First-principles data

| Formula | Symmetry | System | Method | Ionization potential [eV] |
|---|---|---|---|---|
| ordered Ga0.5Al0.5N | Pmn2_1 | (100) slab, 7.9 Å thick layer | PBE | 5.71 |